Calculated properties

When an isolated sheet of SnSiSSe₃ (using the SnGeSSe₃ cell parameters) is calculated with DFT-PBEsol (remark: doubtful), the ionization energy is 5.66 eV.

When LaGaO₃ (Imma, orthorhombic) is calculated with DFT-PBE (remark: doubtful: it includes the strain energy of another functional's geometry), the energy difference ΔE with respect to the R3̄c phase is -0.67 meV per atom.

When Ga₂AlP₃ (P3m1, trigonal) is calculated with DFT (r2SCAN), the theoretical minimum direct band gap is 2.188 eV.

When MoSeTe (R3m, rhombohedral) (strained +4.5% in shear between [11̄00] and [0001]) is calculated with LDA (VWN), the theoretical E_gap is 0.53 eV.

We ran DFT-PBEsol on PbZnTe₂ (P4̄m2, tetragonal) (using the CdZnTe₂ cell parameters) (remark: without LO-TO splitting) and found that its maximum zone-center phonon frequency (no LO-TO splitting) is 225 cm-1.

When rutile FeF₂ (using the ZnF₂ cell parameters) is calculated with DFT-PBE, the D(E) averaged from about 0.2 eV below to about 0.2 eV above E_F is 0.976 states/eV per atom, the spin polarisation near the Fermi level is -100 % and the maximum local spin moment is 3.575 Bohr magnetons. Experimentally, unstrained FeF2 (P42/mnm) has an ordered moment of 4 μB (for Fe, 23 K).

When AuCu₅Cl₆ (R3, rhombohedral) is calculated with DFT-PBE (remark: doubtful: the gap is so narrow that the bands may be inverted), the m_e* is 0.18 mₑ.

When Ta₂O₅ (Pmmn, orthorhombic) (uniaxial [010] strain of -0.75%) is calculated with RPBE, the theoretical E_gap is 2.45 eV. In the lab, unstrained Ta2O5 (phase not stated) shows a band gap of 3.9 eV.

We ran DFT (LDA) on La₂Co₃Cu₃ (Pmmm, orthorhombic) (+1.2% (001) biaxial strain) and found that its maximum distance from Co to its first-shell neighbors is 2.932 angstrom.

When Ga5YN6 (P3m1) is calculated with DFT-PBE, the m_e* is 0.16 mₑ.

We ran DFT-PBEsol on SnGeSi₄N₈ (Pm, monoclinic) (remark: without LO-TO splitting) and found that its maximum zone-center phonon frequency (no LO-TO splitting) is 1056 cm-1.

We ran HSE06@PBE on HgBe₂S₂Se (Imm2, orthorhombic) and found that its theoretical minimum direct band gap is 2.112 eV.